Zn₂GeO₄ in I4̄2m was studied in B1WC, where its theoretical Eg (direct) equals 3.739 eV. Experiment gives Zn2GeO4 (R-3) a band gap of 4.68 eV. Within r²SCAN+rVV10+SOC, MgCd₂Hg₂Se₅ in I4̄m2 (-2.4% uniaxial strain along [110]) is found to have a theoretical Eg (direct) of 0.348 eV. Within hybrid DFT (HSE06), Ge₂Si in I4̄m2 (+3% shear strain between [001] and [110]) is found to have a theoretical Eg (direct) of 0.956 eV. Within hybrid DFT (HSE06), Sb₄BNAs₄ in I4̄ is found to have a theoretical Eg (direct) of 1.021 eV. Within WC, alpha-B is found to have a theoretical Eg (direct) of 1.832 eV. When B (amorphous) is measured, the smallest direct gap is 1.38 eV (film, from spectral dependence of imaginary permittivity, optical constants). Within GW (G0W0@HSE06), KLi2F3 in I4/mmm is found to have a theoretical Eg (direct) of 12.24 eV. Within hybrid DFT (HSE06), InAl3B2P6 in P3m1 is found to have a theoretical Eg (direct) of 0.320 eV. WMoSe₃Te in P3m1 was studied in vdW-DF2, where its theoretical Eg (direct) equals 0.941 eV.